Calculated properties

| crystal | symmetry | case | functional | remark | result |
|---|---|---|---|---|---|
| Rh3Ti2Mg | #123 | Rh_Ti⁰ defect, 24-atom supercell, referenced to the pure elements | r²SCAN+rVV10 | doubtful: it includes the strain energy of another functional's geometry | formation energy 1.56 eV |
| Sn2AgPd2(10-10) slab | #164 | 11.8 Å thick layer | DFT-LDA | - | work function 4.87 eV |
| HfAgCuIn | F-43m | (110) surface, 13.8 Å film | optB88-vdW | doubtful: the cells may differ in a second way, such as a distortion that only some of them made, so their differences needn't come from the stated change | density of states within about 0.2 eV of the Fermi level 0.438 states/eV per atom |
| Mo3Ta3C4(110) slab | #99 | 6.6 Å thick layer | HSE | - | density of states within about 0.2 eV of the Fermi level 0.350 states/eV per atom |
| CoRhMnTi | #216 | - | AM05 | - | net magnetic moment 1.20 μB/atom |
| InNiSc2 | #123 | Sc_i⁰ defect, 32 atoms/cell | r²SCAN | - | largest shift of a host atom 1.230 Å |
| C15 Co2Ta | - | - | AM05 | - | density of states within about 0.4 eV of the Fermi level 1.492 states/eV per atom; spin polarisation near the Fermi level -12.99 %; largest spin moment on one atom 0.373 μB |
| Fe4Co8SiGe3 | #221 | - | MS-PBEl | doubtful: it includes the strain energy of another functional's geometry | energy of mixing from Co2FeSi and Co2FeGe in the Pm-3m structure 6.523 meV/atom |
| Ag4SrGe2(100) slab | #65 | 6.6 Å thick layer | HSE | - | calculated band gap 0.00 eV |
| AlRbSbH(11-20) slab | #160 | 13.1 Å thick layer | r²SCAN+SOC | - | electron affinity 2.43 eV |
| beta-MoB2 | - | Ni_Mo defect, on 1 of 8 sublattice sites | TM | doubtful: it includes the strain energy of another functional's geometry | substitution energy 2.28 eV |
| Ni2MgSi2(100) slab | #139 | 9.5 Å thick layer | HSE12s | doubtful: it includes the strain energy of another functional's geometry | surface energy 1.35 J/m2 |
| ScOF | #92 | P_O defect, on 1 of 16 sublattice sites | r²SCAN | - | substitution energy 7.71 eV |
| Ba3Mg2Al7 | R-3m | - | GGA-PBEsol | - | density of states within about 0.4 eV of the Fermi level 0.465 states/eV per atom |
| GaSb | - | Cu_Ga defect, on 1 of 16 sublattice sites | r²SCAN | - | lattice constant a 6.104 Å; mean distance from the doped site to its 4 nearest neighbours 2.518 Å; change in volume per atom -1.253 % |
| Cd4HgS4Se | P1 | Al substituting for Cd (site 1 of 4), 1 in 12 | GGA-PBEsol | - | calculated widest gap near the Fermi level 0.433 eV; calculated gap between filled and empty levels 0.000 eV |